Computed values

At the r2SCAN+U level, Ni2WO4(O2) (space group Pc) shows a largest atomic magnetic moment of 1.71 μB, a saturation magnetisation μ_0M_s of 0.00 T and an energy of the lowest non-ferromagnetic order relative to the ferromagnetic state of -13 meV per magnetic atom. At the r²SCAN level, Ba₂Ti₂Te₅ (space group P2₁2₁2₁) shows a largest atomic magnetic moment of 0.83 μB and a saturation magnetisation μ_0M_s of 0.00 T. According to r2SCAN+U, NiFeHfO₅ (space group Pbca) has a net magnetization of 0.00 Bohr magnetons per atom. According to r2SCAN+U, V₇O₁₂ (space group R3c) has a ΔE_f of -2.45 eV per atom. At the r²SCAN level, Hf₃IrC₂ (space group P6₃/mmc) shows a ΔE_f of -0.91 eV per atom. According to PBEsol, LiCa₄Ni₃N₄ (space group Pccm) (remark: the magnetic order is undecided) has a net magnetization of 0.00 Bohr magnetons per atom. At the r2SCAN+rVV10 level, Ga₂TiS₅ (space group Pnma) shows a volume of 20.9 A^3/atom. At the r²SCAN level, RuSiO₄ (space group C2) (remark: the magnetic order is undecided) shows a net magnetization of 0.03 Bohr magnetons per atom. At the r2SCAN+rVV10 level, Sn₂Sb₂O₅ (space group P2₁/c) shows a D_calc of 6.76 g/cc, an E_hull (compound itself excluded from the hull) of 55 meV atom⁻¹, a cohesive energy of 4.49 eV per atom and an electronic DOS g(E_F) of 0.05 per eV per atom. According to r²SCAN, CoGe₇ (space group R3̄m) has a net magnetization of 0.00 Bohr magnetons per atom. At the r²SCAN level, Sr2Zr2N2S3 (space group C2/m) shows a G of 46 GPa and a Young's modulus (Y) of 115 GPa. According to r²SCAN, Th2Mn3Si (space group R-3m) (remark: the magnetic order is undecided) has a net magnetization of 0.00 Bohr magnetons per atom.